Crystal, Case, Theory, Remark, Result
low-cristobalite SiO2(101) carrying 4.9 single (Q³) SiOH groups per 100 Å², "reaction O-GaMe2* + AcOH → O-GaMe(OAc)* + CH4 (co-reactant's ligand exchange; following O-H* + GaMe3 → O-GaMe2* + CH4; the grafted Ga is bonded to one O and one OH of the surface), 1.63 nm² supercell", r2SCAN+rVV10, includes a rearrangement of the surface, zero-point correction to the adsorption energy before reaction 0.02 eV
dimerized Ge(100)-(2×1) with one OH at the same end of every dimer in the row and one H at the opposite end, "etch step (*Ge)2(*GeH)Ge(OH) + HBr(g) → (*Ge)2(*GeH)GeBr + H2O(g) (HBr replacing OH), at the Ge whose 1.80 Å bond ruptures, initially bound to O at 1.80 Å and to Ge at 2.44, 2.45 and 2.52 Å, lateral cell area 1.28 nm²", r2SCAN+rVV10, a proton is already shared or passed in the adsorbed state, zero-point correction to the adsorption energy before reaction 0.15 eV
"Si(111), with one H on each top Si atom", "etch step (*Si)2SiI2 + I(g) → (*Si)SiI3 + *Si• (I• breaking the Si-Si back bond; once the site has reacted with 1 HI), 1.15 nm² cell", r2SCAN+rVV10, without the halogen atom's spin-orbit coupling, zero-point correction to the adsorption energy before reaction 0.01 eV
Si0.5Ge0.5(100)-2×1 capped with one Cl per dimer atom, "etch step (*Si)SiCl3 + H(g) → *Si• + SiHCl3(g) (H• breaking the last Si-Si back bond; once the site has reacted with 2 Cl2), initial coordination shell of one Si at the site: 3 Cl at 2.05, 2.06 and 2.06 Å, 1 Si at 2.46 Å, supercell area 1.22 nm²", r2SCAN+rVV10, includes the strain of a crowded layer; one random arrangement of the alloy, zero-point correction to the adsorption energy before reaction 0.03 eV; zero-point correction to the reaction energy (from the separated reactants to the separated products) 0.20 eV
"W(110)-(2×1)-O surface (0.5 ML, threefold hollow sites)", "reaction AlMe3 → AlMe2* + Me* (dissociative adsorption), 1.13 nm² surface cell", r2SCAN+rVV10, a more strongly bound state lies off this path, zero-point correction to the adsorption energy before reaction 0.03 eV
fluorinated (111)-oriented slab of bixbyite In2O3 with 10.1 × 10¹⁴ fluorine atoms per cm², "etch step HCl(g) → Cl (on 1 In) + H (on 1 O) (HCl splitting its H-Cl bond, starting over In and O), 1.78 nm² surface cell", r2SCAN+rVV10, "the surface has many forms, and lower ones may exist", zero-point correction to the adsorption energy before reaction 0.05 eV; zero-point correction to the reaction energy (from the separated reactants to the product) 0.14 eV
LaF3(0001), "ligand transfer F* + SiHCl(CH3)2 → H* + SiFCl(CH3)2, which hands H to a top La atom (originally bonded to 9 F), 1.33 nm² cell", r2SCAN+rVV10, -, zero-point correction to the adsorption energy before reaction 0.04 eV; zero-point correction to the reaction energy (from the separated reactants to the separated products) -0.04 eV
4H-SiC(0001) with a single hydrogen atom chemisorbed on each first-layer Si atom, "etch step (*C)3Si• + FNO(g) → (*C)3SiF + NO(g) (the dangling bond taking F from FNO), 0.98 nm² surface cell", r2SCAN+rVV10, on the hexagonally stacked one of this polytype's two terraces, zero-point correction to the adsorption energy before reaction 0.04 eV; zero-point correction to the reaction energy (from the separated reactants to the separated products) 0.01 eV
clean rhodium (111) surface, "reaction WF6 → WF5* + F* (dissociative adsorption), 0.99 nm² surface cell", r2SCAN+rVV10, r2SCAN+rVV10's magnetism here may be an artefact, zero-point correction to the adsorption energy before reaction -0.01 eV; zero-point correction to the reaction energy (from the separated reactants to the product) -0.04 eV
AlN(0001) with H covering the rest of the surface, "reaction B(C2H5)3(g) + NH2* → NH(B(C2H5)2)* + C2H6(g) (exchange with a surface group; the two bonds swap partners) at a surface Al atom, H on three top atoms in four, a neighbouring Al bears H, 1.00 nm² cell", r2SCAN+rVV10, includes a rearrangement of the surface; the surface rearranged as it relaxed, zero-point correction to the adsorption energy before reaction 0.03 eV
"hydroxylated monoclinic HfO2(-111), OH_t = 2.3 nm⁻² and OH_br = 2.3 nm⁻² (t = terminal, br = bridging)", "etch step HBr(g) → Br (on 1 Hf) + H (on 1 O), with the surface's H-O formed, and O-H parted (HBr splitting its H-Br bond, starting over Hf and O), 1.31 nm² surface cell", r2SCAN+rVV10, -, zero-point correction to the adsorption energy before reaction 0.04 eV; zero-point correction to the reaction energy (from the separated reactants to the product) 0.18 eV
"fluorinated m-ZrO2(-111), F areal density 18.0 × 10¹⁴ cm⁻²", "ligand transfer F* + TiCl4 → Cl* + TiFCl3, which hands Cl to a top Zr atom (originally bonded to 5 F and 3 O; already with 1 Cl in place of as many F), 1.33 nm² surface cell", r2SCAN+rVV10, "the starting surface has a lower form; the surface is metastable, as it has a lower form", zero-point correction to the adsorption energy before reaction 0.01 eV
MgCl2(10-14), "ligand transfer Cl* + HI → I* + HCl, which hands I to a top Mg atom (originally bonded to 5 Cl), 1.56 nm² surface cell", r2SCAN+rVV10, -, zero-point correction to the adsorption energy before reaction 0.03 eV; zero-point correction to the reaction energy (from the separated reactants to the separated products) 0.02 eV
six-coordinate site of α-AlF3(01-12), "ligand transfer F* + SOCl2 → Cl* + SOFCl, which hands Cl to a top Al atom (originally bonded to 6 F), 1.92 nm² surface cell", r2SCAN+rVV10, -, zero-point correction to the adsorption energy before reaction 0.05 eV; zero-point correction to the reaction energy (from the separated reactants to the separated products) 0.00 eV
bare α-Al2O3(1-102), "etch step *AlBr + HBr(g) → *AlBr-Br + H (on 1 O), where Br is shared with Al (HBr splitting its H-Br bond; once the site has reacted with 1 HBr), 1.22 nm² cell", r2SCAN+rVV10, -, zero-point correction to the adsorption energy before reaction 0.05 eV; zero-point correction to the reaction energy (from the separated reactants to the product) 0.17 eV
otherwise clean GaN(10-10) surface with a lone Si atom in the nearest same-kind top site that isn't bonded to the site, "reaction NH3(g) + CH3* → NH2* + CH4(g) (exchange with a surface group; the molecule's H atom bonds to the surface group's C atom, and the rest of the molecule stays on the surface) at a surface Ga atom, N-H at a neighbouring site, 1.32 nm² periodic surface cell", r2SCAN+rVV10, -, zero-point correction to the adsorption energy before reaction 0.13 eV; zero-point correction to the reaction energy (from the separated reactants to the separated products) 0.02 eV
LiF(100), "ligand transfer F* + SnCl4 → Cl* + SnFCl3, which hands Cl to a top Li atom (originally bonded to 5 F), 1.18 nm² cell", r2SCAN+rVV10, -, zero-point correction to the adsorption energy before reaction 0.01 eV; zero-point correction to the reaction energy (from the separated reactants to the separated products) 0.00 eV
clean InN(10-10), "reaction AlCl3(g) → AlCl2* + Cl* (dissociative adsorption; AlCl2 goes to the N atom and Cl to the In atom) at two bonded surface atoms (bare In and bare N), 1.61 nm² cell", r2SCAN+rVV10, -, zero-point correction to the adsorption energy before reaction 0.04 eV; zero-point correction to the reaction energy (from the separated reactants to the product) 0.03 eV
MgF2(110), "ligand transfer F* + AlCl(CH3)2 → Cl* + AlF(CH3)2, which hands Cl to a top Mg atom (originally bonded to 5 F), 1.58 nm² cell", r2SCAN+rVV10, -, zero-point correction to the adsorption energy before reaction 0.05 eV